DFT results

compound; system; theory; remark; result
reaction CCl2Br(g) → CClBr(g) + Cl(g); -; r²SCAN-D4//ωB97X-D3(BJ); not checked against measurements; D_0 3.09 eV
wurtzite AlN doped with 41.7% Sc on the cation sites; stress-free, one quasi-random Al28Sc20N48 cell; r²SCAN+rVV10; this method missed its lab check; "high-frequency dielectric constant perpendicular to the c axis 5.14; electronic dielectric constant along [0001] 5.41"
Si(111):H with one H per top Si; etch step (*Si)3SiH + HF(g) → (*Si)2SiHF + *SiH (HF breaking the Si-Si back bond), 1.15 nm² cell; transition-state theory on rev-vdW-DF2//r²SCAN+rVV10; r2SCAN+rVV10 missed its lab check on barriers; "log10 of the reaction rate per free site (s⁻¹) from the gas at 1 Torr and 25 °C -22.9; log10 of the reaction rate per free site (s⁻¹) from the gas at 1 Torr and 250 °C -11.7; log10 of the reaction rate per free site (s⁻¹) from the gas at 1 Torr and 600 °C -5.6; log10 of the unimolecular rate constant in s⁻¹ at 25 °C, adsorbed state to transition state -15.9"
loss of one H atom from adsorbed CH3CH2CH2CH3 to the Al/Ir-terminated IrAl(110) surface, leaving CH3CH2CH2CH2* and H*; -; harmonic transition-state theory on RPBE//rev-vdW-DF2; -; "300 °C reverse rate constant per site at unit coverages, log10(k/s⁻¹) 6.7; reactive sticking coefficient at 300 °C (log10) -12.9"